DFT results

Within B3LYP, the lead aluminum zirconium oxide PbAl2ZrO6 (#155) is found to have a computed band-gap energy of 3.67 eV. K3TeF (#221) (biaxially strained by +2.4% in the (001) plane, cell otherwise fixed) was studied in HSE06@PBE, where its computed E_g (direct) equals 3.111 eV. InPO3 (#160) was studied in r²SCAN, where its electron band mass equals 0.21 m_e. the cesium sodium nickel fluoride CsNaNiF6 (#216) was studied in GGA-PBE (remark: doubtful), where its m_h* (harmonic average over directions) equals 6.095 m_e. the zirconium molybdenum nitride ZrMoN2 (#123) was studied in PET-OMat-S (machine-learned potential), where its incompressibility equals 271 GPa. Within GFN1-xTB (tight binding), Ti4C3N (#221) (uniaxial strain ε = -1.5% along [001]) is found to have an average volume per atom of 9.6 Å3/atom. HfOS (P213) was studied in PBE0@PBE, where its computed E_g (direct) equals 5.579 eV. Within PBE+D3(BJ), W3VS4Te4 (Pm) is found to have a DOS near E_F (about ±0.4 eV) of 0.371 states/eV per atom. Within PBE+D3(BJ), W2Mo2S3Se5 (#8) (biaxially strained by +2% in the (100) plane, cell otherwise fixed) is found to have a m_h* (harmonic average over directions) of 0.757 m_e, an energy difference ΔE with respect to the unstrained lattice of 11.05 meV per atom and a mean in-plane normal stress in the tension-positive convention of 4.667 GPa. Within GGA-PBE, the yttrium gallium aluminum nitride YGaAlN3 (#9) is found to have a density ρ of 4.810 g cm⁻³ and an average nearest-neighbor distance of 1.973 Å. Within GGA-PBEsol, ordered Sn0.25Ge0.125Si0.625 (#160) (biaxially strained by +2% in the (100) plane, cell otherwise fixed) is found to have an average nearest-neighbor distance of 2.450 Å, a shortest bond length from Sn to its first coordination sphere of 2.554 Å and a maximum distance from Sn to its first-shell neighbors of 2.695 Å. Within PET-OMat-S (machine-learned potential), KPtS6I (#163) is found to have a Hill shear modulus of 7.97 GPa, a Young's modulus E in the Hill approximation of 20.99 GPa, a highest Γ-point phonon frequency of the simulation cell of 347.4 cm^-1 and a relative energy E_rel (reference: P312 ordering) of 0.065 meV per atom.